DFT results

W(110) (clean surface), reaction Mo(cht)(CO)3 → Mo(cht)(CO)2* + CO* (Mo(cht)(CO)3 = tricarbonyl(cycloheptatriene)molybdenum) at a full inhibitor layer of 3-hexyne (bound by hexyne → C6H9* + ½ H2; 3.4 per nm²), less one molecule per cell,, A = 1.48 nm², P = 10 Pa by transition-state theory on optB88-vdW//r²SCAN+rVV10 (remark: not checked against measurements; a spectator ligand has slipped on or left its metal; from a constrained structure, not a true saddle; the rate leaves out the wait in a deeper state, so may be far too fast; the top may be a constrained point on the way into the layer; with estimated vibrations) -> log10 k_r (reverse reaction, k_r in s⁻¹) at 250 °C -6.6
a-Al2O3 (7.2 OH/nm²), reaction O-H* + WF6 → O-WF5* + HF, A = 1.11 nm², P = 10 Pa by transition-state theory on ωB97M-V//r²SCAN+rVV10 (remark: r2SCAN+rVV10 missed its lab check on sticking probabilities; a higher saddle may lie on the way; one patch of a glass that a learned potential made; other bonds change too; the slab has a lower form) -> log10 k_r (reverse reaction, k_r in s⁻¹) at 250 °C 8.4, log10 of the probability of reaction per gas-surface collision at 250 °C -0.1
a-HfO2 (6.7 OH/nm²), reaction Hf(NMe2)4 → HfC8H24N4(H)* (in which the surface's O-H bond parts, with what it took from the surface in brackets; Hf(NMe2)4 = tetrakis(dimethylamido)hafnium) at a full inhibitor layer of hexanethiol (bound by HexSH + OH* → C6H13S* + H2O; 4.2 per nm²), A = 1.19 nm², P = 10 Pa by transition-state theory on optB88-vdW//r²SCAN+rVV10 (remark: not checked against measurements; one patch of a glass that a learned potential made; other bonds change too; with estimated vibrations) -> log10 k_r (reverse reaction, k_r in s⁻¹) at 250 °C -0.3
Ru(0001) (clean surface), reaction Ru(cymene)(chd) → C16H21Ru* + H* (by C-H scission; Ru(cymene)(chd) = (1,3-cyclohexadiene)(p-cymene)ruthenium) at a full inhibitor layer of acetylacetone (enol) (bound by Hacac → C5H7O2* + ½ H2; 2.5 per nm²), A = 1.57 nm², P = 10 Pa by transition-state theory on r²SCAN+rVV10 (remark: not checked against measurements; a spectator ligand has slipped on or left its metal; other bonds change too; the inhibitors move aside, over an unknown barrier; with estimated vibrations) -> log10 k_r (reverse reaction, k_r in s⁻¹) at 250 °C 1.4
Pt(111) (clean surface), reaction MoCl5 → MoCl4* + Cl* at a full inhibitor layer of trimethoxy(propyl)silane (bound by Si(nPr)(OMe)3 → SiC6H15O3* + ½ H2; 1.8 per nm²), A = 1.67 nm², P = 10 Pa by transition-state theory on optB88-vdW//r²SCAN+rVV10 (remark: not checked against measurements; from a constrained structure, not a true saddle; its electronic state is in doubt; the inhibitors move aside, over an unknown barrier; the rate leaves out the wait in a deeper state, so may be far too fast; the top may be a constrained point on the way into the layer; with estimated vibrations) -> log10 k_r (reverse reaction, k_r in s⁻¹) at 400 °C 6.8
NH2/NH-terminated amorphous Si3N4 (4.3 NH2/nm², 4.3 NH/nm²), reaction N-H* + HfI4 → N-HfI3* + HI, A = 1.16 nm², P = 10 Pa by transition-state theory on HSE06-D3(BJ)//r²SCAN+rVV10 (remark: r2SCAN+rVV10 missed its lab check on sticking probabilities; its edge-sharing tetrahedra may be unusually reactive; one patch of a glass that a learned potential made; other bonds change too; the adsorbed by-product has given its proton to another atom; the slab has a lower form) -> log10 k_r (reverse reaction, k_r in s⁻¹) at 250 °C 5.0
Cu(111) (clean surface), reaction Ru(tmm)(CO)3 → Ru(tmm)(CO)2* + CO* (Ru(tmm)(CO)3 = tricarbonyl(trimethylenemethane)ruthenium) at a full inhibitor layer of hexafluoroacetylacetone (enol) (bound by Hhfac → C5HO2F6* + ½ H2; 2.7 per nm²), A = 1.48 nm², P = 10 Pa by transition-state theory on optB88-vdW//r²SCAN+rVV10 (remark: not checked against measurements; a higher saddle may lie on the way; a product has no bond to the surface, and might desorb; from a constrained structure, not a true saddle; the inhibitors move aside, over an unknown barrier; with estimated vibrations) -> log10 k_r (reverse reaction, k_r in s⁻¹) at 250 °C 3.8
bare C54-TiSi2(001), reaction aniline → NHPh* + H* (by N-H scission, with further changes of bonds), 1.57 nm² cell, gas at 10 Pa by transition-state theory on optB88-vdW//r²SCAN+rVV10 (remark: r2SCAN+rVV10 missed its lab check on sticking probabilities; other bonds change too; the slab has a lower form) -> log10 k_r (reverse reaction, k_r in s⁻¹) at 250 °C 3.6, log10 of the probability of reaction per gas-surface collision at 250 °C 0.0
bare TiN(100) slab, reaction MoO2Cl2 → MoO2Cl2* (between the inhibitors) at a full inhibitor layer of pivalic acid (bound by tBuCOOH → C5H9O2* + ½ H2; 3.9 per nm²), less one molecule per cell,, A = 1.78 nm², P = 10 Pa by transition-state theory on optB88-vdW//r²SCAN+rVV10 (remark: not checked against measurements; from a constrained structure, not a true saddle; the top may be a constrained point on the way into the layer; with estimated vibrations) -> log10 k_r (reverse reaction, k_r in s⁻¹) at 400 °C -4.3, log10 of the probability of reaction per gas-surface collision at 400 °C -4.0
amorphous SiO2 with 4.1 OH per nm², reaction O-H* + SiH(NMe2)3 → O-SiH(NMe2)2* + HNMe2 (SiH(NMe2)3 = tris(dimethylamino)silane) at a full inhibitor layer of (dimethylamino)trimethylsilane (bound by SiMe3(NMe2) + H* → SiC3H9* + C2H7N; 2.8 per nm²), 1.45 nm² cell, gas at 10 Pa by transition-state theory on r²SCAN+rVV10 (remark: not checked against measurements; a higher saddle may lie on the way; an unconfirmed saddle; one patch of a glass that a learned potential made; the by-product is still bonded; the slab has a lower form; with estimated vibrations) -> log10 k_r (reverse reaction, k_r in s⁻¹) at 250 °C 7.0
Mo(110) (clean surface), reaction MoCl5 → MoCl4* + Cl* at a full inhibitor layer of bis(dimethylamino)dimethylsilane (bound by SiMe2(NMe2)2 → SiC6H17N2* + ½ H2; 2.0 per nm²), A = 1.54 nm², P = 10 Pa by transition-state theory on optB88-vdW//r²SCAN+rVV10 (remark: not checked against measurements; from a constrained structure, not a true saddle; other bonds change too; the inhibitors move aside, over an unknown barrier; with estimated vibrations) -> log10 k_r (reverse reaction, k_r in s⁻¹) at 400 °C 5.8
non-crystalline RuO2 skin on Ru(0001) carrying 3.8 OH groups per nm² (native oxide of ruthenium, modelled), reaction MoCl5 → MoCl4* + Cl* at a full inhibitor layer of bis(dimethylamino)dimethylsilane (bound by SiMe2(NMe2)2 + H* → SiC4H12N* + C2H7N; 1.9 per nm²), A = 1.57 nm², P = 10 Pa by transition-state theory on optB88-vdW//r²SCAN+rVV10 (remark: not checked against measurements; from a constrained structure, not a true saddle; its electronic state is in doubt; one patch of a glass that a learned potential made; other bonds change too; with estimated vibrations) -> log10 k_r (reverse reaction, k_r in s⁻¹) at 400 °C 10.1